Al-site Hf neighboring the Al vacancy in theta-alumina (charge -1, spin 1/2, on the Al site with 4 O at a mean 1.77 Å and the Al site with 6 O at a mean 1.93 Å, about Cs symmetry, nucleus: Al with 6 O at 1.80 to 2.08 Å, part of the defect, 6.32 Å from the atom with the most spin) was studied in r²SCAN on HSE06 geometries (remark: the isotropic part lacks core polarization), where its ²⁷Al isotropic hyperfine coupling constant equals -0.15 MHz and its ²⁷Al anisotropic hyperfine constant b (A∥ = a + 2b) equals 0.07 MHz.
a shorted capacitor of polar (Pca21) Hf0.5Zr0.5O2 (001) between Mo(110) electrodes (8 cation planes thick, ordered alloy, bcc Mo strained to fit the film, abrupt single-domain model, polarization counted from cubic fluorite, with 1/2 H added for each outermost cation at its top interface) was studied in LDA on r²SCAN+rVV10 geometries (remark: not checked against measurements; such voltages were far off in lab checks, mostly with the wrong sign), where its built-in voltage (Φ_Bn,top − Φ_Bn,bottom)/q at D = 0 equals 0.15 V.
Y-site Al neighboring Y-site Ge in cubic yttrium oxide (most stable geometry for each charge state) was studied in hybrid DFT (HSE06) (remark: not checked against measurements), where its formation energy change ΔE_form at the VBM for defect charge +1 and a -1.5% hydrostatic change in cell volume equals -334 meV, its formation energy change ΔE_form at the VBM for defect charge +1 and a +1.5% hydrostatic change in cell volume equals 306 meV, its ΔE_f at -2% biaxial strain in the (001) plane, lowest-energy defect orientation, q = +1, E_F = E_VBM equals -618 meV, its ΔE_f at +2% biaxial strain in the (001) plane, lowest-energy defect orientation, q = +1, E_F = E_VBM equals 329 meV, its formation energy at -1% strain under [110] uniaxial stress relative to the unstrained crystal, charge state +1, energetically most favourable orientation, Fermi level at the valence band maximum equals -175 meV and its formation energy at +1% strain under [110] uniaxial stress relative to the unstrained crystal, charge state +1, energetically most favourable orientation, Fermi level at the valence band maximum equals 32 meV.
Interstitial C in wurtzite ZnO (P63mc) (charge +1, 1 unpaired electron, no free-carrier scattering, averaged over directions) was studied in r²SCAN + T-matrix and Boltzmann transport (remark: this method missed its lab check on dopants that give free carriers; the defect's scattering is probably a little low; leaves out scattering by the defect's spin or reorientation; rough, as an atom is too loosely held to be harmonic), where its defect density required to reduce the lattice thermal conductivity by 10% at 300 K equals 1.4e+19 cm⁻³ and its defect density required to reduce the lattice thermal conductivity by 50% at 300 K equals 2.2e+20 cm⁻³.
An O atom (in C8H19HfO3; bonded to C and Hf, and to Hf of the surface) of the adsorbed product of the step O-Hf(OtBu)3* + H2O → O-Hf(OH)(OtBu)2* + tBuOH (earlier: Hf(OtBu)4 binds at O-H and loses OtBu as tBuOH) on monoclinic HfO2(-111) hydroxylated to 2.3 bridged and 2.3 terminal OH groups/nm² (adsorption density 0.76 nm⁻²) was studied in HSE06 ΔSCF on r²SCAN+rVV10 geometries (remark: not checked against measurements; the product may have lower forms), where its core-level O 1s binding-energy shift (relative to O bonded to C and Hf in gaseous Hf(OtBu)4) equals 0.54 eV.
Within RPBE ΔSCF on r²SCAN+rVV10 geometries, a surface N atom (bonded to 2 H and 3 Ti; donating 2 H bonds to N; 0.2 Å above the adsorbate-free surface's top heavy atom) beside intact adsorbed CO on TiN(111) with a complete NH monolayer at the would-be N positions (adsorption density 1.08 nm⁻²) (remark: its lab check passed, but had no case like this; an idealized termination; a bond of the surface opens) is found to have a N 1s core-level binding energy (CLBE, Fermi-level reference, aligned to one measured peak) of 398.31 eV and a N 1s CLS relative to the substrate component of 1.09 eV.
The band of the symmetric C-H stretch of CH3 bonded to Si (2 modes per cell) at the reacting site after the step O-H* + SiMe3(NEt2) → O-SiMe2(NEt2)* + CH4 on hydroxylated α-cristobalite SiO2(101) (single silanols, 4.9 OH/nm²) (lateral cell size 1.6 nm²) was studied in r²SCAN+rVV10 (remark: not checked against measurements; the product may have lower forms), where its infrared band strength per cell for out-of-plane polarisation equals 8.3 km/mol.
Within DFT (r2SCAN), Zr-site Co in zirconia (ZrO2) (No. 137) (remark: this charge state isn't settled) is found to have a Co–O nearest-neighbour bond length for charge +7 of 1.71 angstrom, an off-centre displacement of the Co atom at charge +7 of 0.58 angstrom, a Co–O nearest-neighbour bond length for charge +6 of 1.76 angstrom, an off-centre displacement of the Co atom at charge +6 of 0.57 angstrom, a Co–O nearest-neighbour bond length for charge +4 of 1.78 angstrom and an off-centre displacement of the Co atom at charge +4 of 0.47 angstrom.
A Ga atom (in Cl2Ga; bonded to 2 Cl, and to 2 Ir of the surface) of reacted GaCl3 (split into Cl2Ga (on Ir) and Cl (on Ir)) on Ir(111), with a quarter layer of O in fcc hollows (2×2) (coverage 0.98 per nm²) was studied in r²SCAN ΔSCF on r²SCAN+rVV10 geometries (remark: its lab check passed, but had no case like this; its calibration, in a metal, may not carry over; other products may be lower), where its Ga 2p3/2 core-level binding energy (CLBE, Fermi-level reference, aligned to one measured peak) equals 1116.78 eV.
the reaction Pt(CH3)3(Cp)* → Pt(cyclo[CCHCHCHCH])(CH3)3* + H* on Si-terminated PtSi(011) (axes b < a < c) precovered with 5.7 I per nm² (simulation cell of 1.58 nm² in the surface plane) was studied in RPBE//rev-vdW-DF2 (remark: the layer rearranges into a higher form than its reference, and a lower one may exist), where its apparent activation energy relative to the gas-phase reactant equals 3.66 eV.
Within r²SCAN+rVV10//rev-vdW-DF2, atomic H adsorbed on Mo(110) precovered with 12.5 CO per nm² (1.12 nm² cell) (remark: the same calculation in rev-vdW-DF2 missed its lab check on clean surfaces) is found to have a ΔE_form, H2(g) reference of -0.81 eV and a weakening of adsorption relative to the clean surface (positive if weaker) of 0.00 eV.
Within PBEsol ΔSCF on r²SCAN geometries, B-site Mg neighboring a N-on-B antisite in h-boron nitride (No. 194) (at the measured lattice, charge +1, atom: N with 2 B at 1.37 to 1.39 Å and 1 Mg at 1.88 Å, 1.6 Å from the defect) (remark: such values missed their lab check) is found to have a N 1s core-level shift relative to the perfect crystal of -1.73 eV.